DFT results

## hydroxylated α-Al2O3(0001), with 15.3 bridging OH per nm², reaction O-Al(NMe2)2* + H2O → O-Al(NMe2)(OH)* + HNMe2 (co-reactant's ligand exchange; following O-H* + Al(NMe2)3 → O-Al(NMe2)2* + HNMe2; the grafted Al is bonded to one O and one OH of the surface), 1.37 nm² cell
r²SCAN+rVV10 results
length of the new Al-O bond in the product: 1.74 Å
length of the new H-O bond in the product: 0.97 Å